compound & symmetry & method & result \\
\hline
Cs2Li2NpSe4 & C2/m & r2SCAN+rVV10 & Li quadrupolar coupling magnitude 0.045 MHz; highest nuclear quadrupole resonance frequency of lithium 0.024 MHz \\
Co2TiSn & P63/mmc & DFT (r2SCAN) & Ti quadrupolar coupling magnitude 44.4 MHz; highest nuclear quadrupole resonance frequency of titanium 9.52 MHz; electric field gradient V_zz at Sn -2.59 ×10²¹ V/m²; asymmetry parameter η of the Sn EFG tensor 0.00 \\
LaSc & P4/mmm & DFT (r2SCAN) & spectral position of the reflectivity minimum 480 nm; reflectivity at the bottom of the spectral dip 53 % \\
K2Mg[B6O7(OH)6]2·4H2O & P-1 & DFT (r2SCAN) & bandgap pressure coefficient α_P 178 meV/GPa; theoretical dE_g/d ln V -3.97 eV; theoretical a_V (lowest direct gap) -3.97 eV; bulk modulus (K) 22.3 GPa \\